Calculated properties

Task: estimate the r2SCAN+rVV10 result for C8H15ClN2O (P-1).
Answer: density of states effective mass for electrons 6.7 m_0, CB effective density of states at 300 K 4.3e+20 cm⁻³, ΔE to next CB 0.09 eV, effective hole mass 5.0 m_0, hole density-of-states effective mass 7.3 m_0 and effective density of states in the valence band at 300 K 4.9e+20 cm⁻³

Q: What does DFT (r2SCAN) give for Bi2O14Sr3V3 (No. 2)?
A: The mean Bader charge on strontium atoms is 1.68 e, the mean Bader charge on bismuth atoms is 2.08 e, the mean Bader charge on vanadium atoms is 2.24 e and the mean Bader charge on oxygen atoms is -1.14 e.

Q: What does DFT (r2SCAN) give for Zr5Sn3C (P63/mcm)?
A: The EFG tensor eigenvalue Vzz for Sn is -15.3 ×10²¹ V/m², the asymmetry parameter η of the Sn EFG tensor is 0.78, the EFG tensor eigenvalue Vzz for C is -0.77 ×10²¹ V/m² and the asymmetry parameter η of the C EFG tensor is 0.00.

Q: What does r2SCAN+U give for B4CeFe3O12 (No. 155)?
A: The volume per atom is 10 Å³/atom.

Task: estimate the DFT (r2SCAN) result for Ca3Ag4Sn4 (Immm).
Answer: mean Bader charge on calcium atoms 1.38 e, mean Bader charge on silver atoms -0.48 e and mean Bader charge on tin atoms -0.56 e

Task: estimate the r2SCAN+U result for CoF6RbSb (No. 143).
Answer: volume per atom 17 Å³/atom

Task: estimate the r2SCAN+rVV10 result for As2Ba2Ga2P (No. 12).
Answer: imaginary dielectric function ε2 (interband only) at 3 eV 12 and imaginary dielectric function ε2 (interband only) at 5 eV 11

Q: What does DFT (r2SCAN) give for Y2NbRu2 (Immm)?
A: The small-sphere absorption in water over the 400–700 nm range is 13 μm²/μm³ and the small-sphere absorption in water over the 700–1350 nm range is 4.2 μm²/μm³.

Q: What does DFT (r2SCAN) give for W3MoAl (C2/m)?
A: The resistivity × MFP, worst axis is 17.7 ×10⁻¹⁶ Ω m².

Task: estimate the DFT (r2SCAN) result for PtSnTa6 (No. 200).
Answer: tantalum site moment 0.06 μ_B and platinum site moment 0.08 μ_B

Task: estimate the r2SCAN shifted to the HSE06 gap result for delafossite CuO2Sm.
Answer: long-wavelength refractive index 2.06, optical permittivity ε_opt 4.24, refractive index n (λ = 589 nm) 2.15, double refraction at long wavelengths 0.138, birefringence value (Δn) at λ = 589 nm 0.176 and Abbe number Vd 16

Q: What does DFT (r2SCAN) give for EuO9Ra3Ta2 (No. 164)?
A: The electronic DOS at the Fermi energy is 0.17 per eV per atom.

Q: What does DFT (r2SCAN) give for As3GeNa5 (No. 14)?
A: The density of states effective mass for electrons is 2.1 m_0, the CB effective density of states at 300 K is 7.5e+19 cm⁻³, the ΔE to next CB is 0.00 eV, the effective hole mass is 1.2 m_0, the hole density-of-states effective mass is 1.7 m_0 and the effective density of states in the valence band at 300 K is 5.7e+19 cm⁻³.

Q: What does DFT (r2SCAN) give for CuFe2Y5 (No. 140)?
A: The net spin moment is 0.2 μ_B/atom.

Task: estimate the DFT (r2SCAN) result for MgTiPtGa (F-43m).
Answer: formation energy per atom -0.6 eV/atom

Task: estimate the DFT (r2SCAN) result for La2PdCu3Sn4 (P-4m2).
Answer: imaginary dielectric function ε2 (interband only) at 0.5 eV 71, imaginary dielectric function ε2 (interband only) at 0.75 eV 34, imaginary dielectric function ε2 (interband only) at 1 eV 22, imaginary dielectric function ε2 (interband only) at 1.25 eV 20, imaginary dielectric function ε2 (interband only) at 1.5 eV 18 and imaginary dielectric function ε2 (interband only) at 2 eV 17

Q: What does DFT (r2SCAN) give for Ag3Al3Sr (No. 11)?
A: The CIE L* is 84, the colour parameter a* is 0.00, the b* (CIELAB color) is -1 and the colour coordinate C* (CIELAB) is 1.

Q: What does r2SCAN+U give for FeMgO3 (No. 62)?
A: The iron site moment is 3.48 μ_B.

Task: estimate the r2SCAN+rVV10 result for AuBrCsI2 (No. 139).
Answer: dNN(Au–Br) 2.46 Å, dNN(Au–I) 2.68 Å and dNN(Cs–I) 4.07 Å

Task: estimate the r2SCAN+rVV10 result for the 119Sn Mössbauer spectrum of Cu5Sn2Te7 (No. 5).
Answer: Sn isomer shift δ (vs. CaSnO3 or SnO2) 2.15 mm/s, quadrupole splitting (QS) at the Sn site -0.59 mm/s, EFG tensor eigenvalue Vzz for Sn 7.09 ×10²¹ V/m² and asymmetry parameter η of the Sn EFG tensor 0.02

Task: estimate the DFT (r2SCAN) result for CuFePd (No. 12).
Answer: compression modulus 172 GPa

Task: estimate the hybrid DFT (HSE06) result for C17H15BrO3S (No. 2).
Answer: calculated direct band gap 4.17 eV and calculated SOC-corrected band gap 4.15 eV

Task: estimate the hybrid DFT (HSE06) result for CaO4Zn3 (No. 8).
Answer: calculated direct band gap 3.03 eV and calculated SOC-corrected band gap 3.01 eV

Q: What does DFT (r2SCAN) give for AgF6MgZn (No. 15)?
A: The density of states effective mass for electrons is 12 m_0, the CB effective density of states at 300 K is 1.1e+21 cm⁻³, the separation between the lowest conduction band and the next one of the same spin is 0.00 eV, the effective hole mass is 4.0 m_0, the hole density-of-states effective mass is 3.7 m_0 and the effective density of states in the valence band at 300 K is 1.8e+20 cm⁻³.

Task: estimate the DFT (r2SCAN) result for Cl2F2InK (No. 123).
Answer: EFG tensor eigenvalue Vzz for K 0.042 ×10²¹ V/m², asymmetry parameter η of the K EFG tensor 0.00, K quadrupolar coupling constant CQ (absolute value) 0.062 MHz, frequency of the uppermost K NQR line 0.031 MHz, EFG tensor eigenvalue Vzz for In -2.36 ×10²¹ V/m² and asymmetry parameter η of the In EFG tensor 0.00

Q: What does DFT (r2SCAN) give for C2NbSn2V3 (No. 156)?
A: The EFG tensor eigenvalue Vzz for Nb is 2.96 ×10²¹ V/m², the asymmetry parameter η of the Nb EFG tensor is 0.00, the Nb quadrupolar coupling constant CQ (absolute value) is 22.9 MHz and the frequency of the uppermost Nb NQR line is 3.82 MHz.

Q: What does r2SCAN+U shifted to the HSE06 gap give for Ni4O5Zn (No. 71)?
A: The long-wavelength refractive index is 2.16, the optical permittivity ε_opt is 4.69, the refractive index n (λ = 589 nm) is 2.23, the double refraction at long wavelengths is 0.009, the birefringence value (Δn) at λ = 589 nm is 0.011 and the Abbe number Vd is 25.

Q: What does hybrid DFT (HSE06) give for Ca2MgO6Ru (No. 12)?
A: The calculated energy gap is 0.6 eV.

Q: What does DFT (r2SCAN) give for MgTi (No. 59)?
A: The volume per atom is 20 Å³/atom.

Task: estimate the DFT (r2SCAN) result for CaGe2NiSi (No. 107).
Answer: modulus of elasticity in shear 44.0 GPa, tensile modulus 114 GPa, Poisson's ratio σ 0.30, theoretical density 5.20 g/cm3, modulus of hydrostatic compression 93.3 GPa and A^U 0.13

Task: estimate the DFT (r2SCAN) result for AuIn2Sr2 (No. 12).
Answer: stiffness coefficient c11 55.8 GPa, stiffness coefficient c12 33.2 GPa, stiffness coefficient c13 27.7 GPa, stiffness coefficient c22 63.6 GPa, stiffness coefficient c23 35.3 GPa and stiffness coefficient c33 63.0 GPa

Q: What does DFT (r2SCAN) give for LaYAu (Amm2)?
A: The unscreened intraband plasma energy is 2.63 eV, the first (lowest) plasmon energy is 11.73 eV, the plasmonic FOM (−Re ε/Im ε) at 633 nm is 0.30, the solar absorptivity of the opaque material is 42 %, the luminous transmittance T_lum for a 10 nm thin film is 29 % and the width of the energy range where the principal components of Re ε differ in sign is 0.00 eV.